Within r²SCAN, Ag (Fm-3m) is found to have a plasma frequency ωp of 9.3 eV, an RMS Fermi speed of 1.49 ×10⁶ m/s, a D(EF) including both spins of 0.26 per eV per atom, an Eliashberg coupling constant λ of 0.14, an electron-phonon coupling parameter for transport of 0.13 and a λtr-weighted median phonon energy of 12 meV. Measurements on it find a plasma energy of 9.2 eV (Drude plasma energy) and an electron–phonon coupling constant of 0.11 (tunnelling).

As2FeO6 (C2/m) was studied in r2SCAN+U, where its F_vib including zero-point energy at 50 K equals 82 meV atom⁻¹, its F_vib including zero-point energy at 100 K equals 81 meV atom⁻¹, its F_vib including zero-point energy at 200 K equals 75 meV atom⁻¹, its F_vib including zero-point energy at 298 K equals 63 meV atom⁻¹, its F_vib including zero-point energy at 600 K equals -7 meV atom⁻¹ and its F_vib including zero-point energy at 1000 K equals -152 meV atom⁻¹.

Within HSE06 + SOC, holes in the valence band of AgO7ScV2 (C2) is found to have a thermopower S with 1e+18 carriers/cm³ at 900 K of 756 uV/K, a thermopower S with 1e+19 carriers/cm³ at 900 K of 558 uV/K, a thermopower S with 1e+20 carriers/cm³ at 900 K of 359 uV/K and a thermopower S with 1e+21 carriers/cm³ at 900 K of 163 uV/K.

BaMoN3 (C2/m) was studied in r²SCAN (remark: without LO-TO splitting), where its highest optical phonon frequency at Γ equals 1231 cm⁻¹.